Computed values

With MACE-MPA-0 (machine-learned potential), we obtain for cubic TiCu5 (space group F-43m, #216) (remark: without LO-TO splitting) a highest zone-center phonon frequency of 354 cm-1.

With r2SCAN meta-GGA, we obtain for orthorhombic In3AsS2 (space group Immm, #71) (remark: without LO-TO splitting) a highest zone-center phonon frequency of 212 cm-1.

Calculations on orthorhombic Nb3B4 (space group Immm, #71) with HSE06 hybrid DFT (remark: without LO-TO splitting) yield a highest zone-center phonon frequency of 767 cm-1.

Calculations on Cu2MnGeS2Te2 (space group Fmm2) with r2SCAN meta-GGA (remark: without LO-TO splitting) yield a highest zone-center phonon frequency of 310 cm-1.

Calculations on monoclinic Ti7MnGe4 (space group C2/m, #12) (under biaxial strain of -0.8% in the (001) plane) with PET-OMAD-S (machine-learned potential) (remark: without LO-TO splitting) yield a highest zone-center phonon frequency of 372 cm-1.

With r2SCAN+D3(BJ)-ATM, we obtain for orthorhombic calcium trisulfide (space group Aea2, #41) (under biaxial strain of -2.25% in the (001) plane) (remark: without LO-TO splitting) a highest zone-center phonon frequency of 497 cm-1.

Calculations on orthorhombic BaZnTe2O7 (space group Ama2, #40) (under biaxial strain of -2% in the (001) plane) with HSE06 hybrid DFT (remark: without LO-TO splitting) yield a highest zone-center phonon frequency of 830 cm-1.

With DFT (PBEsol), we obtain for tetragonal Cs2MgCdAs2 (space group P-4m2, #115) (remark: without LO-TO splitting) a highest zone-center phonon frequency of 255 cm-1.

With DFT (PBEsol), we obtain for orthorhombic Mo2MnVPt4 (space group Cmmm, #65) (remark: without LO-TO splitting) a highest zone-center phonon frequency of 251 cm-1.

With DFT (PBEsol), we obtain for tetragonal Ti2Pt2Ni2InAl (space group P-4m2, #115) (remark: without LO-TO splitting) a highest zone-center phonon frequency of 328 cm-1.

With r2SCAN meta-GGA, we obtain for orthorhombic Ag4Cd2InGa (space group Cmmm, #65) (remark: without LO-TO splitting) a highest zone-center phonon frequency of 157 cm-1.

With HSE06 hybrid DFT, we obtain for hexagonal Zr4C2SSe (space group P-6m2, #187) (remark: without LO-TO splitting) a highest zone-center phonon frequency of 578 cm-1.

Calculations on AgCuCdSiTe4 (space group I-4) (+2% biaxial strain in the (110) plane) with SevenNet-l3i5 (machine-learned potential) (remark: without LO-TO splitting) yield a highest zone-center phonon frequency of 316 cm-1.

With rVV10, we obtain for orthorhombic SiGeCl4 (space group Pmn21, #31) (+3% biaxial strain in (100), no Poisson relaxation) (remark: without LO-TO splitting) a highest zone-center phonon frequency of 569 cm-1.

Calculations on orthorhombic BaPdZn2Ga (space group Imm2, #44) (at 2 GPa) with r2SCAN meta-GGA (remark: without LO-TO splitting) yield a highest zone-center phonon frequency of 199 cm-1.

With PET-OMAD-S (machine-learned potential), we obtain for orthorhombic CsH2I (space group Pmmn, #59) (remark: without LO-TO splitting) a highest zone-center phonon frequency of 4075 cm-1.